Simulation summary

formula & symmetry & theory & result \\
\hline
Na$_2$Pa$_2$PuSe$_6$ & C2/m & r2SCAN+rVV10 & closest Pa–Se contact distance 2.88 Å; closest Pu–Se contact distance 2.96 Å; closest Na–Se contact distance 3.00 Å \\
Mg$_2$PaN$_3$ & Immm & r2SCAN & valence-band separation E$_{v1}$ − E$_{v2}$ 0.24 eV \\
Zr$_2$FeCu & P4/mmm & r2SCAN & bare intraband plasma frequency ħω_p 4.07 eV; smallest eigenvalue of the unscreened plasma frequency tensor 3.16 eV; lowest plasmon frequency 14.52 eV; solar absorptance α$_s$ (opaque) 42 %; VLT (10 nm film) 28 %; width of the hyperbolic region 0.00 eV \\
Mg$_2$Au$_2$Zn & Immm & r2SCAN & wavelength of the dip in reflectivity 590 nm; minimum reflectance of the dip 64 % \\
Ag4ClF3 & Pmmn & r2SCAN shifted to the HSE06 gap & long-wavelength limit of the optical refractive index n$_∞$ 1.97; high-frequency dielectric constant 3.90; n(589 nm) 2.04; Δn (long-wavelength limit) 0.010; optical anisotropy Δn (589 nm) 0.010; direct absorption edge (α = 1 μm⁻¹) 3.45 eV \\
Y$_5$Pd$_4$Ga & P4/mmm & r2SCAN & elastic shear modulus 34.5 GPa; Young's modulus (Y) 91.8 GPa; Poisson's ratio 0.33; mass density 7.19 g/cm3; bulk modulus (K) 90.5 GPa; universal anisotropy index A^U 0.02 \\
Ti$_5$Au$_2$C$_3$ & R$\bar{3}$m & r2SCAN & average Bader volume of Ti 9.0 Å³; average Bader volume of Au 23.7 Å³; average Bader volume of C 12.9 Å³ \\
LiLaSn$_2$ & Cmcm & r2SCAN & ρλ along the worst axis 75.8 ×10⁻¹⁶ Ω m² \\